{"formula": "bare Co(0001) surface", "case": "tetrakis(dimethylamido)zirconium adsorbed, surface cell area 0.84 nm²", "xc": "rev-vdW-DF2//r²SCAN+rVV10", "remark": "this method missed its lab check on desorption; crowded by its periodic images", "molecular adsorption energy (negative if bound) [eV]": -2.36}
{"formula": "bare W(110) surface", "case": "(diisopropylamino)silane adsorbed on a full inhibitor layer of aniline (bound by aniline → C6H6N* + ½ H2; 2.0 per nm²), less one molecule per cell,, surface cell area 1.48 nm²", "xc": "rev-vdW-DF2//r²SCAN+rVV10", "remark": "not checked against measurements", "molecular adsorption energy (negative if bound) [eV]": -3.23}
{"formula": "a-SiO2 slab with 4.1 surface OH per nm²", "case": "tetrakis(dimethylamido)hafnium adsorbed on a full inhibitor layer of butanoic acid (bound by nPrCOOH + OH* → C4H7O2* + H2O; 3.4 per nm²), surface cell area 1.45 nm²", "xc": "rev-vdW-DF2//r²SCAN+rVV10", "remark": "not checked against measurements; one patch of a glass that a learned potential made; the slab has a lower form", "molecular adsorption energy (negative if bound) [eV]": -0.75}
{"formula": "Cu native-oxide surrogate, Cu2O(100) with 5.6 bridging OH per square nanometer", "case": "H2O adsorbed on a full inhibitor layer of (dimethylamino)trimethylsilane (bound by SiMe3(NMe2) + H* → SiC3H9* + C2H7N; 2.8 per nm²), surface cell area 1.43 nm²", "xc": "HSE06-D3(BJ)//r²SCAN+rVV10", "remark": "r2SCAN+rVV10 missed its lab check on layers' densities and losses", "molecular adsorption energy (negative if bound) [eV]": -0.07}
{"formula": "bare Ru(0001)", "case": "tricarbonyl(1,3-cyclohexadiene)ruthenium adsorbed on a full inhibitor layer of butylphosphonic acid (bound by BuPO3H2 → PC4H10O3* + ½ H2; 5.7 per nm²), less one molecule per cell,, 1.57 nm² cell", "xc": "r²SCAN+rVV10", "remark": "not checked against measurements; the reference layer relaxed to a lower form", "molecular adsorption energy (negative if bound) [eV]": -0.57}
{"formula": "amorphous Si3N4 with 4.3 NH2 and 4.3 NH per 100 Å² of surface", "case": "WCl5 adsorbed on a full inhibitor layer of acetic acid (bound by AcOH + NH2* → C2H3O2* + NH3; 4.3 per nm²), surface cell area 1.16 nm²", "xc": "r²SCAN+rVV10", "remark": "not checked against measurements; one patch of a glass that a learned potential made; the slab has a lower form", "molecular adsorption energy (negative if bound) [eV]": -1.04}
{"formula": "a-HfO2 slab with 6.7 surface OH per nm²", "case": "HfCl4 adsorbed on a full inhibitor layer of acetic acid (bound by AcOH + OH* → C2H3O2* + H2O; 6.7 per nm²), surface cell area 1.19 nm²", "xc": "optB88-vdW//r²SCAN+rVV10", "remark": "not checked against measurements; one patch of a glass that a learned potential made", "molecular adsorption energy (negative if bound) [eV]": -1.55}
{"formula": "bare (100) face of TiN", "case": "MoCl5 adsorbed on a full inhibitor layer of 1-hexyne (bound by BuCCH → C6H9* + ½ H2; 5.6 per nm²), surface cell area 1.78 nm²", "xc": "optB88-vdW//r²SCAN+rVV10", "remark": "not checked against measurements; it binds more strongly between the inhibitors; the adsorbed precursor is ionized, so this holds only at about one per cell", "molecular adsorption energy (negative if bound) [eV]": -1.21}
{"formula": "disordered RuO2 layer on Ru(0001), with 3.8 OH per nm² (a model of ruthenium's native oxide)", "case": "tricarbonyl(trimethylenemethane)ruthenium adsorbed on a full inhibitor layer of bis(dimethylamino)dimethylsilane (bound by SiMe2(NMe2)2 + H* → SiC4H12N* + C2H7N; 1.9 per nm²), surface cell area 1.57 nm²", "xc": "r²SCAN+rVV10", "remark": "not checked against measurements; one patch of a glass that a learned potential made", "molecular adsorption energy (negative if bound) [eV]": -0.66}
{"formula": "a-TiO2 slab with 4.1 surface OH per nm²", "case": "H2 adsorbed on a full inhibitor layer of acetic acid (bound by AcOH + OH* → C2H3O2* + H2O; 4.1 per nm²), surface cell area 1.46 nm²", "xc": "ωB97M-V//r²SCAN+rVV10", "remark": "r2SCAN+rVV10 missed its lab check on layers' densities and losses; one patch of a glass that a learned potential made", "molecular adsorption energy (negative if bound) [eV]": -0.09}
{"formula": "a-Al2O3 slab with 7.2 surface OH per nm²", "case": "MoO2Cl2 adsorbed on a full inhibitor layer of trichloro(propyl)silane (bound by Si(nPr)Cl3 + H* → SiC3H7Cl2* + HCl; 2.7 per nm²), surface cell area 1.11 nm²", "xc": "rev-vdW-DF2//r²SCAN+rVV10", "remark": "not checked against measurements; one patch of a glass that a learned potential made; the slab has a lower form", "molecular adsorption energy (negative if bound) [eV]": -0.62}
{"formula": "AlN(0001) with 75% of the surface Al atoms bearing NH2 and 25% bearing NH3", "case": "tricarbonyl(2,3-dimethylbutadiene)ruthenium adsorbed, surface cell area 1.00 nm²", "xc": "rev-vdW-DF2//r²SCAN+rVV10", "remark": "not checked against measurements; the polar slab has an unscreened field", "molecular adsorption energy (negative if bound) [eV]": -0.56}
{"formula": "bare Cu(111) surface", "case": "methoxo(methyl)bis(methylcyclopentadienyl)hafnium adsorbed on a full inhibitor layer of 3-hexyne (bound by hexyne → C6H9* + ½ H2; 2.7 per nm²), less one molecule per cell,, surface cell area 1.48 nm²", "xc": "optB88-vdW//r²SCAN+rVV10", "remark": "not checked against measurements", "molecular adsorption energy (negative if bound) [eV]": -1.17}
{"formula": "OH-terminated a-WO3 (4.1 OH/nm²) as a model for tungsten native oxide", "case": "trimethoxy(propyl)silane adsorbed, surface cell area 1.46 nm²", "xc": "rev-vdW-DF2//r²SCAN+rVV10", "remark": "not checked against measurements; one patch of a glass that a learned potential made", "molecular adsorption energy (negative if bound) [eV]": -1.13}
{"formula": "bare Mo(110)", "case": "WF6 adsorbed, 1.12 nm² cell", "xc": "optB88-vdW//r²SCAN+rVV10", "remark": "not checked against measurements; the adsorbed molecule has a nearly broken bond", "molecular adsorption energy (negative if bound) [eV]": -2.34}
{"formula": "Si(100)-(2×1) with two H per dimer, one on each dimer atom", "case": "GeCl4 adsorbed, surface cell area 1.18 nm²", "xc": "r²SCAN+rVV10", "remark": "not checked against measurements", "molecular adsorption energy (negative if bound) [eV]": -0.32}